r²SCAN+U run on CrLiO3 in Pnma finished: density = 4.12 g/cc, E_compound − E_competing phases = 241 meV/atom, total density of states (TDOS) at E_F = 0.27 per eV per atom
r²SCAN+D4 run on ClIrTe in P21/m finished: density = 8.16 g/cc
PBE run on Os3Si3Ta2W in Ima2 finished: density = 15.03 g/cc, E_compound − E_competing phases = 85 meV/atom, E_coh per atom = 7.43 eV/atom, total density of states (TDOS) at E_F = 0.73 per eV per atom
optB88-vdW run on BaTe2Tl2 in R-3m finished: density = 6.75 g/cc
r2SCAN run on Rb2Au2Sb in P-3m1 finished: density = 6.57 g/cc, E_compound − E_competing phases = 43 meV/atom, E_coh per atom = 2.65 eV/atom
r2SCAN run on Ba2Pt10Ag2Hg5 in C2 finished: density = 15.34 g/cc, E_compound − E_competing phases = 25 meV/atom, E_coh per atom = 3.99 eV/atom, total density of states (TDOS) at E_F = 0.39 per eV per atom
r2SCAN run on Rb2BeCo2O4 in P42/nnm finished: density = 4.47 g/cc, E_coh per atom = 4.49 eV/atom
r2SCAN run on LiO6V3 in Pnnm finished: density = 4.60 g/cc, E_compound − E_competing phases = 93 meV/atom, E_coh per atom = 5.81 eV/atom, total density of states (TDOS) at E_F = 0.31 per eV per atom